| Formula | Symmetry | Method | Cell volume per atom [Å³ per atom] |
|---|---|---|---|
| Pd₅GaI₂ | #139 | r2SCAN+rVV10 | 20 |
| NaCaSb | #62 | r²SCAN | 32 |